formula, space group, case, theory, calculated band gap [eV], experiment
Cs6NiCdO2, P-6m2, -, DFT-PBEsol, 0.00, -
Pt2NiCu3, "P-3m1, trigonal", -, DFT-PBEsol, 0.00, -
Al3InP4, "P-43m, cubic", +0.5% uniaxial strain along [001], B3LYP, 3.03, -
cubic perovskite magnesium metastannate, -, -, GW (G0W0@PBEsol), 2.11, "MgSnO3 (phase not stated): optical gap = 3.38 eV (film, direct allowed, spray-deposited from 1:1 Mg:Sn solution, annealed at 500 C, Tauc plot)"
CaIn2Se4, "I-42m, tetragonal", -, DFT-PBE, 1.05, -
Rb3Ge3Br2ClI6, "Cm, monoclinic", +1.5% biaxial strain in the (001) plane, HSE06@PBE, 0.93, -
diamond cubic elemental silicon, "Fd-3m, cubic", -, rSCAN, 0.77, band gap = 1.11 eV (300 K)
wurtzite gallium(III) nitride, "P63mc, hexagonal", on the lattice of AlN, DFT-r2SCAN, 2.98, unstrained GaN (P63mc): band gap = 3.5 eV (bulk)